First-principles data

[HSE06] InGaZnO4 in P2/m, Fe on Ga's site, Ga and Zn ordered in rows, charge +1, spin 2, about Cs symmetry, nucleus: O with 1 Fe at 1.83 Å and 2 Zn at 2.00 Å, 1.83 Å from the atom with the most spin (remark: the sign means little, as η is near 1): ¹⁷O quadrupolar coupling constant C_Q = -3.87 MHz, EFG asymmetry (V_xx − V_yy)/V_zz = 0.90
[r²SCAN on HSE06 geometries] monoclinic ZrO2 in P21/c, N_O, charge +2, spin 1/2, on the O site with 3 Zr at a mean 2.09 Å, about C1 symmetry, nucleus: O with 4 Zr at 2.14 to 2.29 Å, 2.62 Å from the atom with the most spin: ¹⁷O quadrupolar coupling constant C_Q = -0.83 MHz, Voronoi spin population of the atom = 0.012 electrons
[r²SCAN on HSE06 geometries] m-HfO2, Ti_Hf, charge +1, spin 1/2, about C1 symmetry, nucleus: O with 3 Hf at 2.03 to 2.15 Å, 2.73 Å from the atom with the most spin: ¹⁷O quadrupolar coupling constant C_Q = 0.95 MHz, Voronoi spin population of the atom = 0.057 electrons
[r²SCAN on HSE06 geometries] α-quartz SiO2 in P3221, Hf on Si's site next to interstitial O, charge -1, spin 1/2, about C1 symmetry, nucleus: O with 1 Si at 1.79 Å, 1 Hf at 2.04 Å and 1 O at 2.05 Å, part of the defect and with the most spin: ¹⁷O quadrupolar coupling constant C_Q = -8.05 MHz, Voronoi spin population of the atom = 0.561 electrons
[r²SCAN on HSE06 geometries] alpha-quartz GeO2, Vac_Ge, charge -3, spin 1/2, about C1 symmetry, nucleus: O with 2 Ge at 1.74 to 1.91 Å, part of the defect, 3.72 Å from the atom with the most spin (remark: this charge is never the stable one): ¹⁷O quadrupolar coupling constant C_Q = -5.85 MHz, Voronoi spin population of the atom = 0.001 electrons
[r²SCAN on HSE06 geometries] HfZrO4 in Pc, Vac_O–N_O, polar orthorhombic phase, Hf and Zr in alternate (001) planes, charge 0, spin 1/2, on the O site with 1 Hf and 2 Zr at a mean 2.11 Å and the O site with 2 Hf and 2 Zr at a mean 2.19 Å, about C1 symmetry, nucleus: O with 2 Hf at 2.04 to 2.13 Å and 1 Zr at 2.16 Å, 3.19 Å from the atom with the most spin: ¹⁷O quadrupolar coupling constant C_Q = 1.28 MHz, Voronoi spin population of the atom = 0.048 electrons
[DD-PBE0 on HSE06 geometries] rutile TiO2 in P42/mnm, H_i–H_i, charge +1, spin 1/2, about C1 symmetry, nucleus: O with 3 Ti at 1.87 to 2.03 Å, 2.03 Å from the atom with the most spin (remark: this charge is never the stable one; the sign means little, as η is near 1): ¹⁷O quadrupolar coupling constant C_Q = 1.22 MHz
[r²SCAN on HSE06 geometries] HfSiO4 in I41/amd, N on O's site, charge 0, spin 1/2, about Cs symmetry, nucleus: O with 1 Si at 1.62 Å and 2 Hf at 2.11 to 2.26 Å, 2.81 Å from the atom with the most spin, mean of 2 alike (remark: the sign means little, as η is near 1): ¹⁷O quadrupolar coupling constant C_Q = 2.45 MHz